DFT results

CdCo2Sb2P6O24 (R-3)
functional: DFT-PBE
net magnetic moment: 0.23 μB/atom

zinc-blende cadmium telluride, (110) facet, 11.4 Å film
functional: PBE+D3(BJ)
theoretical smallest direct gap: 1.363 eV
experiment: bulk CdTe (zincblende, F-43m): band gap = 1.43 eV (298 K)

wilkmanite (Ni3Se4) (C2/m), (001) surface, 15.8 Å film
functional: DFT-PBE
remark: doubtful: it includes the strain energy of another functional's geometry
surface energy: 0.81 J/m2

In2BAlN4 (I-4)
functional: PBE0+D4
theoretical smallest direct gap: 3.334 eV

YScN2 (P4/mmm, #123), neutral yttrium vacancy (V_Y), 32-atom cell
functional: DFT-r2SCAN
remark: doubtful: the moment doesn't fit the electron count, so bands are partly filled on this k-mesh
net spin moment of the cell: 2.777 μB
largest spin moment on one atom: 0.277 μB

wurtzite AlP (P63mc), (11-20) surface, 5.8 Å film
functional: DFT (LDA)
electron affinity: 4.71 eV

Pd2Ni3 (I4/mmm)
functional: MEAM (force field)
shear modulus (Hill average): 70.32 GPa
Young's modulus (Hill average): 187.5 GPa
elastic constant C11: 317.2 GPa
elastic constant C12: 108.2 GPa
elastic constant C13: 153.4 GPa
elastic constant C33: 228.8 GPa

Al4HfZrC5 (Cm, #8)
functional: DFT-r2SCAN
density of states within about 0.4 eV of the Fermi level: 0.138 states/eV per atom

Lu4IrCuZn2 (R-3m, #166), (10-10) facet, 6.9 Å film
functional: vdW-DF2
density of states within about 0.2 eV of the Fermi level: 0.633 states/eV per atom

Zr2N2ClBr (R3m, #160), two-dimensional crystal, 1 layer
functional: DFT (LDA)
remark: doubtful
electron affinity: 5.12 eV

Mo4S3TeSe4 (Pm, #6)
functional: rev-vdW-DF2
hole mass (harmonic mean over directions): 1.105 m_e
energy of mixing from Mo4S3Te5 and Mo4S3Se5 in the Pm structure: 8.727 meV/atom

SnSSe (P3m1, #156), two-dimensional crystal, 1 layer
functional: revPBE+D3(BJ)
theoretical smallest direct gap: 1.431 eV